{"compound": "reaction Ru(tmm)(CO)3* + O* → Ru(CO)3* + CH2C(CH2)CH2O* on Ru(10-15) precovered with 8.9 O per nm²", "system": "1.69 nm² cell, tmm: trimethylenemethane", "method": "r2SCAN+rVV10//rev-vdW-DF2", "remark": "the same calculation in rev-vdW-DF2 missed its lab check on clean surfaces' barriers; the layer rearranges into a higher form than its reference, and a lower one may exist; an adsorbed state may be short-lived; the layer rearranges into a lower form than its reference; the layer has a lower arrangement that the search missed; the barrier may be far too high, as the path may not begin at the reactant's lowest pose; the search may have missed a lower arrangement of the layer; the barrier may be too low, as DFT didn't follow the whole path; DFT didn't follow the whole path", "E_act vs. separately adsorbed reactants [eV]": 2.37}
{"compound": "elementary step Rh(CH₂CHCH₂)₂* + O* → Rh(CH₂CHCH₂)* + CH₂CH(CH₂)O* on Rh(100)", "method": "RPBE//rev-vdW-DF2", "remark": "only an estimate, as no saddle converged", "E_act vs. separately adsorbed reactants [eV]": 1.07}
{"compound": "the reaction Al(N(CH3)2)2* + ZrI4* → Al(N(CH3)2)2I* + ZrI3* on Al-terminated D023-ZrAl3(110)", "method": "r2SCAN+rVV10//rev-vdW-DF2", "remark": "the same calculation in rev-vdW-DF2 missed its lab check", "E_act vs. separately adsorbed reactants [eV]": 0.56}
{"compound": "W(C₆H₆)* + O* → W* + cyclo[CH(O)CHCHCHCHCH]* on W(110)", "method": "r2SCAN+rVV10//rev-vdW-DF2", "remark": "the same calculation in rev-vdW-DF2 missed its lab check; an adsorbate's ring lies on the surface, and has nearly left its metal; the barrier may be far too high, as the path may not begin at the reactant's lowest pose; only an estimate, as no saddle converged", "E_act vs. separately adsorbed reactants [eV]": 2.66}
{"compound": "reaction Hf(N(CH3)2)4* + H* → Hf(N(CH3)2)3* + HN(CH3)2* on Hf/N-terminated HfN(100)", "method": "r2SCAN+rVV10//rev-vdW-DF2", "remark": "the same calculation in rev-vdW-DF2 missed its lab check; the saddle is only one stage's, and another may be higher; a lower minimum lies just before the saddle; DFT didn't follow the whole path", "E_act vs. separately adsorbed reactants [eV]": 1.75}
{"compound": "reaction Al(N(CH₃)₂)3* + CuI* → Al(N(CH₃)₂)3I* + Cu* on Al/Cu-terminated η2-CuAl(001) (axes b < c < a)", "method": "RPBE//rev-vdW-DF2", "remark": "the barrier may be too low, as DFT didn't follow the whole path", "E_act vs. separately adsorbed reactants [eV]": 1.35}
{"compound": "Ir(cod)(Cp)* + O* → Ir(cyclo-CCH₂CH₂CHCHCH₂CH₂CH)(Cp)* + OH* step on Ir(211)", "system": "cod: 1,5-cyclooctadiene", "method": "rev-vdW-DF2", "remark": "this method missed its lab check; an adsorbate's ring lies on the surface, and has nearly left its metal; the barrier may be far too high, as the path may not begin at the reactant's lowest pose", "E_act vs. separately adsorbed reactants [eV]": 2.38}
{"compound": "step in which adsorbed AlCl₂ and adsorbed NiCl₂ react to give adsorbed AlCl₃ and adsorbed NiCl on Al-terminated Ni₂Al₃(101̄1)", "method": "r2SCAN+rVV10//rev-vdW-DF2", "remark": "the same calculation in rev-vdW-DF2 missed its lab check; the path may rise further; only an estimate, as no saddle converged", "E_act vs. separately adsorbed reactants [eV]": 0.63}
{"compound": "elementary step NH₃* + O* → NH₂* + OH* on Pt(111)", "method": "RPBE//rev-vdW-DF2", "remark": "the saddle is mainly another motion than the bond's breaking", "E_act vs. separately adsorbed reactants [eV]": 1.81}
{"compound": "formation of adsorbed HF from RuF* and H*, leaving Ru*, on Al/Ru-terminated RuAl(110)", "method": "r2SCAN+rVV10//rev-vdW-DF2", "remark": "the same calculation in rev-vdW-DF2 missed its lab check; the saddle is only one stage's, and another may be higher; DFT didn't follow the whole path; the slab's lower magnetic state isn't used", "E_act vs. separately adsorbed reactants [eV]": 1.81}
{"compound": "step HfI₄* + SiH₃* → HfI₃* + SiH₃I* on the Si-terminated (210) facet of HfSi (axes b < c < a)", "method": "RPBE//rev-vdW-DF2", "E_act vs. separately adsorbed reactants [eV]": 0.68}
{"compound": "the reaction CH3OH* + I* → CH3O* + HI* on Mo(321) precovered with 5.4 I per nm²", "system": "1.11 nm² cell", "method": "optB88-vdW//rev-vdW-DF2", "remark": "the same calculation in rev-vdW-DF2 missed its lab check on clean surfaces' barriers", "E_act vs. separately adsorbed reactants [eV]": 0.46, "E_a,rev (from separately adsorbed products) [eV]": 0.27}